First-principles data

formula & system & functional & remark & energy of the transition state relative to the gas-phase reactant [eV] \\
\hline
HCOOH* dissociating to COOH* + H* on Ru(0001) at 3.1 Me-amd/nm² & 1.59 nm² cell, Me-amd: N,N'-dimethylacetamidinate & RPBE//rev-vdW-DF2 & any barrier to entering the layer is left out & 1.37 \\
CH₃CH(CH₃)OH(ads) → CH₃C(CH₃)OH(ads) + H(ads) on Mo(110) at an O precoverage of 10.7 nm⁻² & 1.12 nm² of surface per periodic cell & r2SCAN+rVV10//rev-vdW-DF2 & the same calculation in rev-vdW-DF2 missed its lab check on clean surfaces' barriers; the layer has a lower arrangement that the search missed; any barrier to entering the layer is left out & -0.09 \\